Calculated properties

[AM05] Co₂NBr (space group #156): mean density of states in a window of roughly ±0.2 eV centred on EF = 1.069 states/eV per atom, mean carrier speed at the Fermi energy = 1.656 10⁵ m/s, spin polarization near the Fermi level = -19.20 %, maximum atom-resolved spin moment = 1.433 μ_B
[PET-OMAD-S (machine-learned potential)] NaNb₄O₅F (space group #123): mean atomic volume = 12.8 Å³/atom
[PET-OMAD-S (machine-learned potential)] InBN₂ (space group #156), at 6 GPa: mean atomic volume = 10.1 Å³/atom
[PET-OMat-S (machine-learned potential)] TiVW2 (space group P2/m) (remark: without LO-TO splitting): highest-frequency Γ mode without LO–TO splitting = 264 1/cm
[PET-OMAD-S+D3(BJ) (machine-learned potential)] ordered Cd₀.₅Zn₀.₅Se (space group #160): mean atomic volume = 24.4 Å³/atom
[DFT-PBEsol] Sr2ZrSnO6 (space group I4/m), -1.6% uniaxial strain along [001]: mean atomic volume = 13.4 Å³/atom
[DFT-PBEsol] CrSnS₄ (space group #65): magnetization M = 0.35 Bohr magnetons per atom
[PET-OMat-S (machine-learned potential)] LiCu₂ (space group #191): mean atomic volume = 12.7 Å³/atom